Calculated properties

At the PET-OMAD-S (machine-learned potential) level, Na2PtO2 in Immm (-1.2% biaxial strain in the (001) plane) (remark: without LO-TO splitting) shows a highest optical phonon frequency at Γ of 570 1/cm. At the HSE06 level, ScAlN2 in #156 (on the lattice of GaAlN2) shows a calculated minimum direct band gap of 3.765 eV. At the rev-vdW-DF2 level, SbBN2 in #189 shows a volume of 12 A^3/atom. According to PET-OMat-S (machine-learned potential), NiCu3Al4 in #47 has a bulk elastic modulus of 130 GPa.